Computed values

## free-standing (100) film of 8 cation layers cut from body-centred tetragonal (P42/mnm) ZnO, indexed on a 5.5 × 5.5 × 3.3 Å cell, bare
r2SCAN+rVV10 results
remark: not checked against measurements
surface formation energy (mean of both faces): 0.92 J/m^2
energy difference ΔE relative to the bulk P63mc wurtzite polymorph: 205.1 meV per cation
energy of the crystal that it was cut from relative to the bulk wurtzite (P63mc) phase: 76.7 meV per cation
magnitude of the vacuum-level step across the film: 0.01 eV

## freestanding Hf₀.₅Zr₀.₅O₂ membrane with (001) faces and 6 cation layers, derived from the monoclinic P21/c polymorph, Hf and Zr in alternate planes, with 1 × (3 O replaced by 2 N) on each face per 27 Å² cell
one-shot HSE06 on r2SCAN+rVV10 orbitals and geometries results
remark: not checked against measurements
surface formation energy (mean of both faces, relative to the crystal and free NH3 and H2O at 0 K): 4.62 J/m^2
E − E_ref (ref.: bulk monoclinic P21/c with isolated NH₃ and H₂O at 0 K): 1278.0 meV per cation
bulk energy of the parent phase with respect to monoclinic P21/c bulk: 0.1 meV per cation
ΔE_rxn for the bare film reacting with NH₃ to release H₂O, per 3 O exchanged for 2 N (negative = exothermic): 5.105 eV
ionisation energy change ΔIE from the bare film (bulk band-edge reference, two-face average): 0.31 eV

## a free-standing (001) film of 5 cation layers cut from monoclinic (P21/c) ZrO2, bare
r2SCAN+rVV10 results
remark: not checked against measurements
surface formation energy (mean of both faces): 1.81 J/m^2
ΔE_tot w.r.t. the bulk P21/c phase: 608.3 meV per cation
magnitude of the vacuum-level step across the film: 0.02 eV

## a free-standing (100) film of 10 cation layers cut from rutile (P42/mnm) TiO2, bare
LDA on r2SCAN+rVV10 geometries results
remark: not checked against measurements
surface formation energy (mean of both faces): 1.08 J/m^2
magnitude of the vacuum-level step across the film: 0.03 eV

## a free-standing (100) film of 6 cation layers cut from monoclinic (P21/c) HfO2, at +3% biaxial strain, bare
one-shot HSE06 on r2SCAN+rVV10 orbitals and geometries results
remark: not checked against measurements
surface formation energy (mean of both faces, relative to the equally strained crystal): 1.71 J/m^2
energy relative to the unstrained bulk monoclinic (P21/c) phase: 587.0 meV per cation
energy of the equally strained parent crystal relative to the unstrained bulk monoclinic (P21/c) phase: 74.8 meV per cation

## a free-standing (110) film of 5 cation layers cut from zinc blende (F-43m) GaN, indexed on a 4.5 × 4.5 × 4.5 Å cell, bare
one-shot HSE06 on r2SCAN+rVV10 orbitals and geometries results
remark: not checked against measurements
surface formation energy (mean of both faces): 1.94 J/m^2
energy difference ΔE relative to the bulk P63mc wurtzite polymorph: 712.8 meV per cation
energy of the crystal that it was cut from relative to the bulk wurtzite (P63mc) phase: 17.9 meV per cation

## unsupported (100) nanosheet of 2 cation layers taken from the θ polymorph of Al₂O₃ (C2/m), indexed on a 11.8 × 2.9 × 5.6 Å cell, bare
HSE06 on r2SCAN+rVV10 geometries results
remark: not checked against measurements
surface formation energy (mean of both faces): 0.62 J/m^2
energy relative to the bulk α (corundum, R-3c) phase: 360.4 meV per cation
energy of the crystal that it was cut from relative to the bulk α (corundum, R-3c) phase: 44.9 meV per cation
magnitude of the vacuum-level step across the film: 0.01 eV

## WSi₂, (2 2 1̄) face, C11b structure, unreconstructed, vicinal to (110), second lowest-energy edge termination in PBEsol at midway chemical potentials, whose least coordinated atom is Si with 5 neighbours, stoichiometric
r2SCAN+rVV10 on rescaled PBEsol geometries results
remark: not checked against measurements
surface formation energy: 2.81 J/m^2